Relaxed structures from a DFT study of the aqueous oxidation of the Si-Ge bond of SiH(GeH3)(SiH3)-GeH3 (a cluster model of SiGe) by peracetic acid; 3 further explicit waters

They can include metastable forms and fragments. Learned potentials proposed many of the starting structures.

An intermediate (2 C, 2 Ge, 20 H, 6 O and 2 Si atoms, singlet), relaxed in B3LYP-D4 in a continuum of water:
32
pbc="F F F"
Si 1.606 0.954 -2.105
Si 0.84 1.548 0.026
Ge 1.563 3.951 -0.291
Ge -1.467 2.175 0.279
O 0.171 -0.3 0.409
O 1.282 -1.216 0.529
C 1.111 -2.36 -0.137
C 2.314 -3.247 -0.017
O 0.105 -2.641 -0.77
O -2.37 -1.586 -1.073
O -3.256 -1.8 1.267
O -1.315 -0.885 2.513
H 3.012 1.404 -2.313
H 0.774 1.662 -3.119
H 1.555 -0.498 -2.431
H 1.754 1.392 1.191
H 1.161 4.665 -1.623
H 3.113 4.158 -0.237
H 1.045 4.947 0.799
H -2.53 1.056 0.188
H -1.678 2.878 1.643
H -1.812 3.218 -0.811
H -1.418 -1.842 -0.971
H 2.785 -3.313 -1.011
H 3.041 -2.861 0.708
H 1.983 -4.255 0.271
H -2.36 -0.634 -1.265
H -2.928 -1.736 0.267
H -3.377 -2.741 1.486
H -2.451 -1.415 1.861
H -1.539 -0.065 2.982
H -0.714 -0.61 1.754
